{"compound": "amorphous Si71B13Al8Sr8 oxynitride with 62% N", "method": "DFT-r2SCAN", "remark": "a learned potential made the glass", "dielectric constant κ (static)": 8.259}
{"compound": "amorphous Ni54Si27Zr19", "method": "DFT-r2SCAN", "remark": "a learned potential made the glass; not converged", "absolute thermoelectric power at 300 K [μV/K]": 4.0}
{"compound": "amorphous In36Al26Ga24Sn14 oxide", "method": "r2SCAN+rVV10", "remark": "a learned potential made the glass", "⟨Z*⟩ of Al [e]": 2.86, "⟨Z*⟩ of Ga [e]": 2.94, "⟨Z*⟩ of In [e]": 3.26, "⟨Z*⟩ of O [e]": -2.02, "⟨Z*⟩ of Sn [e]": 3.96}
{"compound": "amorphous SiC3.545 (2.014 g/cc)", "method": "r2SCAN+rVV10", "remark": "a learned potential made the glass", "harmonic specific heat at 500 K [J g⁻¹ K⁻¹]": 1.13, "harmonic specific heat at 600 K [J g⁻¹ K⁻¹]": 1.24}